First-principles data

Compound, Space group, Functional, Result
SrPd3Zn2, P6/mmm, DFT-r2SCAN, mean Bader charge on strontium atoms 1.41 e; mean Bader charge on palladium atoms -0.63 e; mean Bader charge on zinc atoms 0.24 e
Mg2Pt8Sb, P4/mmm, DFT-r2SCAN, mean Bader charge on magnesium atoms 1.66 e; mean Bader charge on platinum atoms -0.53 e; mean Bader charge on antimony atoms 0.90 e
PdPt2AuO6, Cmmm, DFT-r2SCAN, mean Bader charge on palladium atoms 0.97 e; mean Bader charge on platinum atoms 1.62 e; mean Bader charge on gold atoms 0.95 e; mean Bader charge on oxygen atoms -0.86 e
Co8RhSe8, Fm-3m, DFT-r2SCAN, mean Bader charge on cobalt atoms 0.44 e; mean Bader charge on rhodium atoms 0.24 e; mean Bader charge on selenium atoms -0.47 e